First-principles data

additional rhodium atom in the amorphous TiB2 matrix, geometry-optimized from the largest cavities, site average
functional: r2SCAN
remark: this method missed its lab check; a learned potential made the glass; the glass settled further at some sites; single hops understate the barrier to diffusion
single-hop diffusion barrier, easiest hop: 2.04 eV
transition-state solution energy for the easiest hop, relative to bulk rhodium: 0.95 eV

additional ruthenium atom in the amorphous Ta36Si14N50 matrix, geometry-optimized from the largest cavities, site average
functional: RPBE on r²SCAN geometries
remark: the same calculation in r2SCAN missed its lab check; a learned potential made the glass; the glass settled further at some sites; single hops understate the barrier to diffusion
single-hop diffusion barrier, easiest hop: 1.29 eV
transition-state solution energy for the easiest hop, relative to bulk ruthenium: 1.86 eV

an extra Cu atom in amorphous W64B20N16, relaxed from the largest voids, mean over sites
functional: RPBE on r²SCAN geometries
remark: the same calculation in r2SCAN missed its lab check; a learned potential made the glass; single hops understate the barrier to diffusion
single-hop diffusion barrier, easiest hop: 1.55 eV
transition-state solution energy for the easiest hop, relative to bulk copper: 2.56 eV

additional magnesium atom in the amorphous W2N matrix, geometry-optimized from the largest cavities, site average
functional: r2SCAN
remark: this method missed its lab check; a learned potential made the glass; the glass settled further at some sites; single hops understate the barrier to diffusion
single-hop diffusion barrier, easiest hop: 1.84 eV
transition-state solution energy for the easiest hop, relative to bulk magnesium: 1.49 eV

additional magnesium atom in the amorphous Ti37Al27C36 matrix, geometry-optimized from the largest cavities, site average
functional: r2SCAN
remark: this method missed its lab check; a learned potential made the glass; single hops understate the barrier to diffusion
single-hop diffusion barrier, easiest hop: 1.25 eV
transition-state solution energy for the easiest hop, relative to bulk magnesium: 1.91 eV

additional tantalum atom in the amorphous Ta2N matrix, geometry-optimized from the largest cavities, site average
functional: PBEsol on r²SCAN geometries
remark: the same calculation in r2SCAN missed its lab check; a learned potential made the glass; other atoms move most in some hops; the glass settled further at some sites; some hops don't start from their lowest state; single hops understate the barrier to diffusion
single-hop diffusion barrier, easiest hop: 2.01 eV
transition-state solution energy for the easiest hop, relative to bulk tantalum: 1.88 eV

an extra Ta atom in amorphous TiN, relaxed from the largest voids, mean over sites
functional: PBEsol on r²SCAN geometries
remark: the same calculation in r2SCAN missed its lab check; a learned potential made the glass; a lower path may be missing; single hops understate the barrier to diffusion
single-hop diffusion barrier, easiest hop: 1.96 eV
transition-state solution energy for the easiest hop, relative to bulk tantalum: 1.38 eV

additional molybdenum atom in the amorphous TaB2 matrix, geometry-optimized from the largest cavities, site average
functional: PBEsol on r²SCAN geometries
remark: the same calculation in r2SCAN missed its lab check; a learned potential made the glass; other atoms move most in some hops; single hops understate the barrier to diffusion
single-hop diffusion barrier, easiest hop: 2.82 eV
transition-state solution energy for the easiest hop, relative to bulk molybdenum: 2.95 eV

additional tungsten atom in the amorphous Ti35Al15N50 matrix, geometry-optimized from the largest cavities, site average
functional: PBEsol on r²SCAN geometries
remark: the same calculation in r2SCAN missed its lab check; a learned potential made the glass; other atoms move most in some hops; single hops understate the barrier to diffusion
single-hop diffusion barrier, easiest hop: 2.31 eV
transition-state solution energy for the easiest hop, relative to bulk tungsten: 3.46 eV

additional aluminum atom in the amorphous TaC matrix, geometry-optimized from the largest cavities, site average
functional: r2SCAN
remark: this method missed its lab check; a learned potential made the glass; the glass settled further at some sites; other atoms move most in some hops; single hops understate the barrier to diffusion
single-hop diffusion barrier, easiest hop: 1.78 eV
transition-state solution energy for the easiest hop, relative to bulk aluminum: 1.40 eV

additional iridium atom in the amorphous Ru50Ti50 matrix, geometry-optimized from the largest cavities, site average
functional: r2SCAN
remark: this method missed its lab check; a learned potential made the glass; single hops understate the barrier to diffusion
single-hop diffusion barrier, easiest hop: 1.28 eV

an extra Hf atom in amorphous Ti37Al27C36, relaxed from the largest voids, mean over sites
functional: RPBE on r²SCAN geometries
remark: the same calculation in r2SCAN missed its lab check; a learned potential made the glass; single hops understate the barrier to diffusion
single-hop diffusion barrier, easiest hop: 1.74 eV
transition-state solution energy for the easiest hop, relative to bulk hafnium: 1.49 eV

additional aluminum atom in the amorphous TiB2 matrix, geometry-optimized from the largest cavities, site average
functional: r2SCAN
remark: this method missed its lab check; a learned potential made the glass; the glass settled further at some sites; other atoms move most in some hops; single hops understate the barrier to diffusion
single-hop diffusion barrier, easiest hop: 2.21 eV
transition-state solution energy for the easiest hop, relative to bulk aluminum: 2.13 eV

additional aluminum atom in the amorphous Zr41Si11N48 matrix, geometry-optimized from the largest cavities, site average
functional: r2SCAN
remark: this method missed its lab check; a learned potential made the glass; the glass settled further at some sites; single hops understate the barrier to diffusion
single-hop diffusion barrier, easiest hop: 1.50 eV
transition-state solution energy for the easiest hop, relative to bulk aluminum: 1.43 eV

additional boron atom in the amorphous WN matrix, geometry-optimized from the largest cavities, site average
functional: RPBE on r²SCAN geometries
remark: the same calculation in r2SCAN missed its lab check; a learned potential made the glass; the glass settled further at some sites; single hops understate the barrier to diffusion
single-hop diffusion barrier, easiest hop: 1.29 eV
transition-state solution energy for the easiest hop, relative to bulk boron: 1.56 eV

additional silver atom in the amorphous Ta4N matrix, geometry-optimized from the largest cavities, site average
functional: RPBE on r²SCAN geometries
remark: the same calculation in r2SCAN missed its lab check; a learned potential made the glass; other atoms move most in some hops; single hops understate the barrier to diffusion
single-hop diffusion barrier, easiest hop: 1.99 eV
transition-state solution energy for the easiest hop, relative to bulk silver: 3.06 eV

an extra W atom in amorphous Ru37Ta37N26, relaxed from the largest voids, mean over sites
functional: RPBE on r²SCAN geometries
remark: the same calculation in r2SCAN missed its lab check; a learned potential made the glass; single hops understate the barrier to diffusion
single-hop diffusion barrier, easiest hop: 1.57 eV
transition-state solution energy for the easiest hop, relative to bulk tungsten: 2.82 eV

additional aluminum atom in the amorphous Ta2N matrix, geometry-optimized from the largest cavities, site average
functional: r2SCAN
remark: this method missed its lab check; a learned potential made the glass; a lower path may be missing; other atoms move most in some hops; the glass settled further at some sites; single hops understate the barrier to diffusion
single-hop diffusion barrier, easiest hop: 1.97 eV
transition-state solution energy for the easiest hop, relative to bulk aluminum: 2.00 eV

an extra Al atom in amorphous TiSi, relaxed from the largest voids, mean over sites
functional: r2SCAN
remark: this method missed its lab check; a learned potential made the glass; other atoms move most in some hops; some hops don't start from their lowest state; single hops understate the barrier to diffusion
single-hop diffusion barrier, easiest hop: 1.05 eV
transition-state solution energy for the easiest hop, relative to bulk aluminum: 1.62 eV

an extra Ga atom in amorphous TaN, relaxed from the largest voids, mean over sites
functional: RPBE on r²SCAN geometries
remark: the same calculation in r2SCAN missed its lab check; a learned potential made the glass; the glass settled further at some sites; single hops understate the barrier to diffusion
single-hop diffusion barrier, easiest hop: 1.54 eV
transition-state solution energy for the easiest hop, relative to bulk gallium: 2.95 eV

an extra Ti atom in amorphous Ta4N, relaxed from the largest voids, mean over sites
functional: PBEsol on r²SCAN geometries
remark: the same calculation in r2SCAN missed its lab check; a learned potential made the glass; single hops understate the barrier to diffusion
single-hop diffusion barrier, easiest hop: 2.24 eV
transition-state solution energy for the easiest hop, relative to bulk titanium: 1.89 eV

additional sodium atom in the amorphous W2C matrix, geometry-optimized from the largest cavities, site average
functional: r2SCAN
remark: this method missed its lab check; a learned potential made the glass; the glass settled further at some sites; single hops understate the barrier to diffusion
single-hop diffusion barrier, easiest hop: 2.18 eV
transition-state solution energy for the easiest hop, relative to bulk sodium: 4.58 eV

additional zirconium atom in the amorphous Ta36Si14N50 matrix, geometry-optimized from the largest cavities, site average
functional: PBEsol on r²SCAN geometries
remark: the same calculation in r2SCAN missed its lab check; a learned potential made the glass; the glass settled further at some sites; single hops understate the barrier to diffusion
single-hop diffusion barrier, easiest hop: 1.86 eV
transition-state solution energy for the easiest hop, relative to bulk zirconium: -0.31 eV

an extra Nb atom in amorphous Ta4N5, relaxed from the largest voids, mean over sites
functional: r2SCAN
remark: this method missed its lab check; a learned potential made the glass; single hops understate the barrier to diffusion
single-hop diffusion barrier, easiest hop: 1.99 eV
transition-state solution energy for the easiest hop, relative to bulk niobium: 1.69 eV